{"compound": "reconstructed bare monoclinic HfO2(001) with O then replaced by 2 F at 11.4 per nm²", "system": "recoil ejection of HfF4 from the surface, E_kick = 19.1 eV away from the surface along its normal, on HfF4 as a whole incl. bridging ligands, single run, 2 Hf-O, 1 Hf-F and 4 F-Hf anchoring bonds, Hf 1.22 Å below the topmost atom, 1.06 nm² cell, 0 K", "method": "r2SCAN molecular dynamics", "remark": "may be off, as the trajectory didn't conserve energy well", "force pulling the HfF4 back (at 134.59 fs) [eV/Å]": 2.53, "force pulling the HfF4 back (at 164.08 fs) [eV/Å]": 1.84, "force pulling the HfF4 back (at 195.78 fs) [eV/Å]": 1.51, "force pulling the HfF4 back (at 235.88 fs) [eV/Å]": 0.23, "force pulling the HfF4 back (at 275.18 fs) [eV/Å]": 0.43, "force pulling the HfF4 back (at 316.13 fs) [eV/Å]": 0.50}